Sr2MgSb2 (Ibam) was studied in GGA-PBE, where its mean atomic volume equals 34 Å³/atom.